Formula & Case & Theory & Remark & Result \\
\hline
the aqueous cleavage of the Si-Si bond of Si(SiH3)2(OH)-SiH3 (a cluster model of silicon) by HF & no further explicit waters, etchant at 1 mol/L, direct path with no adduct & LC-ωPBE-D3(BJ)/SMD//B3LYP-D4 & this method missed its lab check; the change with temperature is unreliable & log10(k$_{Eyring}$/s⁻¹) per bond at 80 °C with 1 mol/L etchant -12.6 \\
ligand-exchange pathway from MoO$_2$I$_2$ + SiH(CH$_3$)$_3$ to MoH(O)$_2$I + SiI(CH$_3$)$_3$ in the gas phase & - & PW6B95-D3(BJ)//ωB97X-D3(BJ) & not checked against measurements & Δ‡H at 298 K (singlet PES, referenced to separated reactants) 74.9 kJ mol⁻¹ \\
isolated slab with 6 metal-atom layers built from bulk P21/c ZrO$_2$ in the (100) orientation & with 4 H2O taken up on each face per 28 Å² cell & r2SCAN+rVV10 & the same calculation in HSE06 missed its lab check; some molecules are loosely bound and turn easily; sensitive to the arrangement of H; the k-mesh can miss a band edge & ionisation potential from the bulk valence band maximum at the higher-vacuum-level face 7.77 eV; IE from the bulk valence band edge (lower-E$_{vac}$ face) 7.68 eV \\
diamond cubic Si & Co$_{\mathrm{i}}$-B$_{\mathrm{Si}}$ associate, charge 0, spin 1, about C3v symmetry, nucleus: Si with 4 Si at 2.35 to 2.37 Å, 4.63 Å from the atom with the most spin, mean of 3 alike & DFT-HSE06 & the isotropic part lacks core polarization & isotropic ²⁹Si hyperfine parameter A$_{iso}$ -5.18 MHz; ²⁹Si anisotropic hyperfine parameter b (with A∥ = a + 2b) -0.67 MHz \\
layered hexagonal (held flat) AlN with Y on 16.7% of the cation sites & clamped to the wurtzite phase's (0001) plane at +2% biaxial strain, one quasi-random Al40Y8N48 cell & r2SCAN+rVV10 & - & effective coordination number around Al 3.7; average bond length l$_{av}$ of Al 1.885 Å; effective coordination number around Y 4.6; average bond length l$_{av}$ of Y 2.188 Å; effective coordination number around N 3.5; average bond length l$_{av}$ of N 1.904 Å \\
gaseous Ni(NMe2)2 & name: bis(dimethylamido)nickel & r2SCAN-D4//ωB97X-D3(BJ) & not checked against measurements & VDE of the anion 1.25 eV \\
bare Cu(100) & etch step NF3(g) → F (on 2 Cu) + NF2 (on 3 Cu) (NF3 breaking its N-F bond), 1.01 nm² cell & rev-vdW-DF2//r2SCAN+rVV10 & not checked against measurements & activation energy E$_a$, referenced to the adsorbed state 0.13 eV; transition state energy with respect to the separated reactants 0.02 eV; reverse barrier 2.07 eV; effective barrier, defined as the largest rise from any state to a later state 0.13 eV \\
bare W(110) & reaction Si(OH)(OtBu)3 → Si(OH)(OtBu)2* + OtBu* (Si(OH)(OtBu)3 = tris(tert-butoxy)(hydroxy)silane), 1.13 nm² cell & optB88-vdW//r2SCAN+rVV10 & r2SCAN+rVV10 missed its lab check on barriers; crowded by its periodic images & E$_{TS}$ relative to the separated reactants -1.55 eV \\
transition state in the aqueous cleavage of the Si-Si bond of SiH2(SiH3)-SiH3 (a cluster model of silicon) by HCl & 3 further explicit waters, etchant at 1 mol/L, its parts already together, direct path with no adduct; at this point: Si-Cl forms, Si-Si breaks and H transfer & ωB97M-V/SMD//B3LYP-D4 & - & Si(central)–Si(leaving) Wiberg index 0.15; IAO partial charge of the central Si 0.56 e; q$_{IAO}$(leaving Si) -0.12 e; forming-bond Si–Cl Wiberg index 0.75 \\
isolated neutral Ca–Ni atom pair & lowest electronic state found, head-on collision, by centre-of-mass energy & scalar-relativistic MP2 & not checked against measurements & classical turning point at 100 eV 0.901 Å; classical turning point at 300 eV 0.697 Å; classical turning point at 1000 eV 0.508 Å; classical turning point at 3000 eV 0.3396 Å \\
SiO$_2$(101) (α-cristobalite, OSiMe3: 2.4 nm⁻², OH: 2.4 nm⁻²) & surface O atom (bonded to H and Si, and to Al of the adsorbate; 3.4 Å below the adsorbate-free surface's top heavy atom) beside intact adsorbed AlEt3, coverage 0.61 per nm² & PBEsol ΔSCF on r2SCAN+rVV10 geometries & its lab check passed, but had no case like this; one of several forms of this termination & O 1s binding energy (referenced to the vacuum level of the adsorbate-free surface, calibrated to one measured line) 538.70 eV; O 1s binding energy shift relative to the substrate peak 1.48 eV \\
gaseous ZnCl(dmp) & name: chloro(3-dimethylaminopropyl)zinc & PBE0-D3(BJ)//ωB97X-D3(BJ) & not checked against measurements & first vertical ionization energy 8.47 eV; adiabatic IP 7.81 eV \\
atomic H adsorbed on hydroxylated anatase TiO2(001), with 4.7 terminal OH per nm² & coverage 0.78 per nm² & r2SCAN+rVV10 & a self-trapped state could be lower; the gap nearly closes, so it's sensitive to the cell and method; the real surface's reconstruction is left out & d$_{min}$(H_ads-O_surf) 0.98 Å \\
2H-MoSe$_2$ (P63/mmc) doped on the Mo site to Re/(Re + Mo) = 12.5% (2.0×10²¹ cm⁻³) & bulk layered crystal, periodic array of neutral dopants, at the undoped r2SCAN+rVV10 lattice, no spin-orbit coupling & TASK on r2SCAN+rVV10 geometries & not checked against measurements; the sampled k-points may miss some valleys & electron Fermi energy (E$_F$ − E$_c$) with the donors replaced by host atoms and their electrons compensated by jellium 0.178 eV \\
amorphous In-Ga-Zn oxide (In:Ga:Zn = 2:2:1) & O atom (of those within 4 Å) whose 1s level changes most at interstitial H (charge -1) & HSE06 ΔSCF on r2SCAN geometries & not checked against measurements; a learned potential made the glass; some sites aren't minima in HSE06; some sites include a lasting rearrangement of the glass; most sites probably have a lower form & 1σ of the O 1s CLS (N = 32 sites) 0.46 eV \\
elementary step *BO → *B + *O on Mo(110) & - & r2SCAN+rVV10//rev-vdW-DF2 & not checked against measurements & surface reaction energy ΔE, each adsorbate in its own cell -0.32 eV \\
H diffusion along the Σ5(310)[001] STGB in fcc Ag & - & RPBE & the same calculation in r2SCAN missed its lab check & solute segregation energy from the preferred site in bulk silver (negative for binding) -0.19 eV \\
an extra F atom in amorphous Ru50Ta50 & mean over cells, at the highest saddle of the easiest endless path & DFT-r2SCAN & a learned potential made the glass & distance from F to the nearest host atom 2.08 Å; coordination number of F 4 \\
boron at the coincidence-lattice interface between Ru(0001) and the Si-terminated (111) face of cubic 3C-SiC & one solute atom per 0.76 nm², matched at 4:3 surface cells, rotated by 30°, SiC strained by 1.4% and 1.4% & DFT-r2SCAN & not checked against measurements; an idealized interface, with no sites tried inside the SiC; a lower, rearranged form isn't counted; includes a transfer of charge that parted faces wouldn't have & free surface segregation energy, bulk Ru interstitial site → SiC fracture surface (negative when surface-bound) -1.56 eV \\
dissociative attachment of a free electron to SiHClBrI (gas phase, products SiHClI⁻ and Br) & - & ωB97M-V//ωB97X-D3(BJ) & not checked against measurements & 0 K thermochemical threshold energy 1.16 eV \\
polar orthorhombic (Pca21) Hf$_{0.5}$Zr$_{0.5}$O$_2$ with Sc on 3.12% of the cation sites and Ta on 3.12% of the cation sites & stress-free, one quasi-random Hf15Zr15ScTaO64 cell, uniform polarization reversal with oxygen crossing the cation planes, through Pbcm & DFT-r2SCAN & the same calculation in r2SCAN+rVV10 missed its lab check; real films switch at far lower fields & E$_c$,int from the path's maximum slope, forward direction 16.6 MV/cm; intrinsic coercive field for backward switching, from the steepest slope of the energy path 16.6 MV/cm \\
monoclinic Ga$_2$O$_3$ & Sr$_{\mathrm{Ga}}$ center, charge -1, on the Ga site with 6 O at 1.94 to 2.07 Å & DFT-r2SCAN & - & q$_{Bader}$(O) averaged over 3 atoms 2.3 Å from the defect center -1.33 e; q$_{Bader}$(O) averaged over 3 atoms 2.4 Å from the defect center -1.32 e; Bader effective charge of an individual O atom at a distance of 3.0 Å from the defect center -1.30 e; q$_{Bader}$(Ga) averaged over 2 atoms 3.1 Å from the defect center 1.99 e; q$_{Bader}$(Ga) averaged over 2 atoms 3.2 Å from the defect center 1.89 e; q$_{Bader}$(Ga) for one atom 3.3 Å from the defect center (lower of 2 distinct values at this distance) 1.89 e \\
polar Pca2₁ phase of Hf$_{0.5}$Zr$_{0.5}$O$_2$ with 6.25 cat.% Gd and compensating vacancies on 1.56% of O sites & (001) film at 0% biaxial strain, one quasi-random Hf15Zr15Gd2O63 cell, uniform polarization reversal through the tetragonal structure & DFT (LDA) & the same calculation in r2SCAN+rVV10 missed its lab check; real films switch at far lower fields & E$_c$,int from the path's maximum slope, forward direction 9.8 MV/cm; intrinsic coercive field for backward switching, from the steepest slope of the energy path 6.5 MV/cm \\
Si$_3$Ge (P-4m2) with a substitutional Bi concentration of 7.5×10²⁰/cm³ (6.25% of Ge lattice sites) & ordered alloy, periodic array of neutral dopants, at the undoped r2SCAN lattice, no spin-orbit coupling & HSE06 on r2SCAN geometries & not checked against measurements & band velocity at E$_F$ normalised to the undoped value after correction for band folding by the dopant array 1.02; Fermi-surface spectral weight of the unfolded band 89 %; Bi-derived fraction of the band at the Fermi level E$_F$ 6.8 %; band weight on replaced host atom (undoped, at FS) 1.7 % \\
clean ruthenium (0001) surface & reaction Hf(NO3)4 → Hf(NO3)4* (between the inhibitors) at a full inhibitor layer of acetylacetone (enol) (bound by Hacac → C5H7O2* + ½ H2; 2.5 per nm²), 1.57 nm² cell, gas at 10 Pa & transition-state theory on optB88-vdW//r2SCAN+rVV10 & not checked against measurements; from a constrained structure, not a true saddle; other bonds change too; the adsorbed precursor is ionized, so this holds only at about one per cell; the inhibitors move aside, over an unknown barrier; the top may be a constrained point on the way into the layer; with estimated vibrations & log10 of the net turnover frequency in s⁻¹ at 150 °C, neglecting competing reactions 1.1; log10 of the net turnover frequency in s⁻¹ at 250 °C, neglecting competing reactions 0.6; log10 of the net turnover frequency in s⁻¹ at 350 °C, neglecting competing reactions 0.2 \\
the gas-phase reaction AlMeCl2(OH2) → AlMeCl2 + H2O & - & r2SCAN-D4//PBE0-D3(BJ) & this method missed its lab check & ΔH$_{diss}$(298 K) of the bond 100.9 kJ mol⁻¹ \\
gaseous AlClI & name: chloroiodoaluminium & PBE0-D3(BJ)//ωB97X-D3(BJ) & not checked against measurements & first vertical ionization energy 8.40 eV; E(neutral) − E(anion) with both at the neutral equilibrium geometry 1.81 eV; EA_ad 2.40 eV; VDE of the anion 2.84 eV \\
amorphous In-Ga mixed oxide with a molar In-to-Ga ratio of 1:5 & Ga atom (bonded to 5 O at 1.85 to 2.03 Å), defect-free, quenched sample 1 & r2SCAN with semicore states & such values missed their lab check; a learned potential made the glass & ⁷¹Ga quadrupolar coupling constant C_Q -19.4 MHz \\
In_3/ZrN(100) (clean surface) & lowest form found, unreacted with the surface & r2SCAN+rVV10 & this method missed its lab check & −E$_{form}$ per atom of the adsorbed cluster, relative to isolated adatoms (positive = stable) 0.25 eV; energy cost of splitting off one atom as an isolated adatom 0.23 eV; mean adsorption energy per atom relative to free atoms (positive = exothermic) 2.84 eV \\
amorphous In-Ga mixed oxide with a molar In-to-Ga ratio of 1:1 & O atom (bonded to 2 In and 1 Ga at 1.84 to 2.12 Å), defect-free, quenched sample 3 & LAK on r2SCAN geometries & such values missed their lab check; a learned potential made the glass & ¹⁷O quadrupolar coupling constant C_Q 3.38 MHz \\
an SnS-type monolayer of SnSe & at +4% strain along the zigzag axis with the other axis held, relaxed from a polar start & DFT-r2SCAN & not checked against measurements & 2D stress σ along the armchair direction (σ > 0 for tension) 0.61 N/m; normal component of the 2D stress tensor along zigzag (tension-positive convention) 1.36 N/m \\
aqueous C$_7$H$_5$O$_2$⁻ ion & singlet; ligand, in any protonation state: benzoate & B3LYP-D4/C-PCM with no outer waters & - & zero-point energy correction 269.1 kJ mol⁻¹ \\